Li5Mo2NaSe4Te3 (P312); r2SCAN+rVV10; calculated density 4.81 g/cm³; formation energy with respect to competing phases 88 meV atom⁻¹; cohesive energy per atom 3.56 eV atom⁻¹
Hg2Nb6Zn (I4/mmm); DFT (PBEsol); calculated density 10.64 g/cm³; formation energy with respect to competing phases 63 meV atom⁻¹; DOS at the Fermi level 0.61 per eV per atom
O5V2 (C2/m); r2SCAN+U+rVV10; calculated density 3.91 g/cm³; formation energy with respect to competing phases 42 meV atom⁻¹; vs experiment: O5V2 (rhombic, Pmmn): density = 3.357 g/cm³ (291 K)
Cr2InN4Ti3 (P6_3/mmc); r2SCAN meta-GGA; calculated density 6.35 g/cm³; formation energy with respect to competing phases 39 meV atom⁻¹; cohesive energy per atom 5.56 eV atom⁻¹; DOS at the Fermi level 0.27 per eV per atom
As4P7 (C2/c); vdW-DF3-opt2; calculated density 3.37 g/cm³; formation energy with respect to competing phases 69 meV atom⁻¹
Zn2AsI (Pna21); r2SCAN+rVV10; calculated density 5.15 g/cm³; formation energy with respect to competing phases 5 meV atom⁻¹; cohesive energy per atom 2.35 eV atom⁻¹
Fe6Hf2Ta5 (R-3m); r2SCAN meta-GGA; calculated density 13.39 g/cm³; formation energy with respect to competing phases 55 meV atom⁻¹; cohesive energy per atom 6.29 eV atom⁻¹; DOS at the Fermi level 0.77 per eV per atom
ordered Sr0.5Ca0.5SnO3 (Pmc2_1); r2SCAN+rVV10; calculated density 6.01 g/cm³; formation energy with respect to competing phases 11 meV atom⁻¹; cohesive energy per atom 5.35 eV atom⁻¹
TaW2MoN6 (Cmcm); DFT (PBEsol); calculated density 11.12 g/cm³; formation energy with respect to competing phases 130 meV atom⁻¹; DOS at the Fermi level 0.31 per eV per atom
LiPb4GdTh6Cl36 (P3); r2SCAN+rVV10; calculated density 4.20 g/cm³; formation energy with respect to competing phases 81 meV atom⁻¹; cohesive energy per atom 4.38 eV atom⁻¹
BiSSbSe2 (P-6m2); r2SCAN+D4; calculated density 5.85 g/cm³; formation energy with respect to competing phases 37 meV atom⁻¹
CuGaMg30O72V16 (P3); r2SCAN meta-GGA; calculated density 3.96 g/cm³; formation energy with respect to competing phases 78 meV atom⁻¹; cohesive energy per atom 5.54 eV atom⁻¹
AsNbO5 (Pna2_1); r2SCAN meta-GGA; calculated density 3.83 g/cm³; cohesive energy per atom 5.46 eV atom⁻¹
C4Hf9N6 (P-1); r2SCAN meta-GGA; calculated density 12.17 g/cm³; formation energy with respect to competing phases 24 meV atom⁻¹; cohesive energy per atom 7.71 eV atom⁻¹; DOS at the Fermi level 0.13 per eV per atom
ordered Cs0.5K0.5LaMg4Al4N8 (I4/m), NM calculation; r2SCAN meta-GGA; calculated density 3.93 g/cm³; cohesive energy per atom 4.80 eV atom⁻¹
Ba2HgO6Te (C2/m); r2SCAN meta-GGA; calculated density 7.57 g/cm³; formation energy with respect to competing phases -11 meV atom⁻¹; cohesive energy per atom 4.32 eV atom⁻¹
BaSrHfGeO6 (F-43m); r2SCAN meta-GGA; calculated density 7.47 g/cm³; formation energy with respect to competing phases 40 meV atom⁻¹; cohesive energy per atom 6.16 eV atom⁻¹
S2Si (I4_1/acd); r2SCAN meta-GGA; calculated density 2.15 g/cm³; formation energy with respect to competing phases 11 meV atom⁻¹; cohesive energy per atom 4.28 eV atom⁻¹; vs experiment: S2Si (Ibam): cohesive energy = 4.21 eV per atom (heats of formation); S2Si (orthorhombic, Ibam): density = 2.02 g/cm³
CeThO4 (R-3m); r2SCAN meta-GGA; calculated density 8.59 g/cm³; formation energy with respect to competing phases 7 meV atom⁻¹; cohesive energy per atom 7.50 eV atom⁻¹
Ge8Hf4Nb4Sb4Te4Tl (Cmmm); r2SCAN+rVV10; calculated density 8.65 g/cm³; formation energy with respect to competing phases 21 meV atom⁻¹; cohesive energy per atom 4.95 eV atom⁻¹; DOS at the Fermi level 0.24 per eV per atom
RbPaO3 (Pm-3m); r2SCAN meta-GGA; calculated density 7.19 g/cm³; formation energy with respect to competing phases -161 meV atom⁻¹; cohesive energy per atom 6.49 eV atom⁻¹
LuBiO4 (I41/amd); r2SCAN+rVV10; calculated density 8.40 g/cm³; cohesive energy per atom 5.11 eV atom⁻¹
α-Zr (P6_3/mmc); r2SCAN meta-GGA; calculated density 6.45 g/cm³; formation energy with respect to competing phases 12 meV atom⁻¹; cohesive energy per atom 5.68 eV atom⁻¹; DOS at the Fermi level 0.76 per eV per atom; vs experiment: density = 6.5 g/cm³ (α, hcp, 298 K), cohesive energy = 611 kJ/mol (298 K)
SD-Li2NO2P; r2SCAN meta-GGA; calculated density 2.65 g/cm³; formation energy with respect to competing phases -7 meV atom⁻¹; cohesive energy per atom 4.89 eV atom⁻¹